Rb3ZnH5 [#140], Cu dopant on a Zn site (CuZn), on 1 of 4 sublattice sites / r2SCAN+rVV10 (remark: doubtful: the run may have ended in a false, metastable or unconverged electronic or spin state) / theoretical widest gap near the Fermi level: 3.374 eV / theoretical gap between filled and empty levels: 0.000 eV
BeCd3Te4 [#121] / MACE-MPA-0 (machine-learned potential) / volume: 32.7 Å³ per atom
Y2GeCl2, neutral Cl-on-Ge antisite in a sheet, 45-atom cell, from the pure elements / DFT-LDA (remark: doubtful: it includes the strain energy of another functional's geometry) / formation energy: -1.68 eV
BaCoSi(100) surface [#129], film thickness 5.8 Å / r²SCAN / net magnetic moment: 0.00 μB per atom
MgAg6Al [#123], neutral Ag antisite on the Al site (AgAl), 32-atom supercell, referenced to the pure elements / GAM (remark: doubtful: it includes the strain energy of another functional's geometry) / formation energy: 0.03 eV
chalcopyrite silver aluminum ditelluride, Fe dopant on an Al site (FeAl), x_Fe = 10% / GGA-PBEsol / net spin moment of the cell: 4.928 μB / largest spin moment on one atom: 3.326 μB
Al5NAs4(010) surface [#8], film thickness 3.8 Å / r²SCAN / ionization potential: 5.83 eV
CeScSb [#139] / HSE / density of states within about 0.2 eV of the Fermi level: 0.905 states/eV per atom / spin polarisation near the Fermi level: 48.30 % / largest spin moment on one atom: 1.041 μB
Li2HPS4 [#1] / DD-r2SCANH / theoretical band gap: 4.43 eV
Ru2RhAl3 [P4/mmm], (110) surface, 6.3 Å film / r²SCAN / mean distance to the nearest neighbour: 2.548 Å / distance between the film's outermost nuclei: 4.194 Å / shortest distance between two atoms: 2.534 Å
ordered Ta1.5Nb0.5Mo [#123] / PET-OMat-S (machine-learned potential) (remark: without LO-TO splitting) / highest zone-center phonon frequency: 217 cm⁻¹
USi (uranium monosilicide) [#62], (010) surface, film thickness 5.2 Å / r²SCAN / theoretical band gap: 0.00 eV